{"compound": "an O vacancy with added F near the interface of Al2O3 on GaN(0001)", "system": "0.8 Å into the amorphous Al2O3 from interface 1, the Ga face, (0001), of GaN against Al2O3", "method": "DFT-r2SCAN", "remark": "one site in one model; not checked against measurements", "binding energy (positive if bound) relative to interstitial F 5.2 Å into the amorphous Al2O3 (Fermi level at the CBM of GaN) [eV]": 0.37}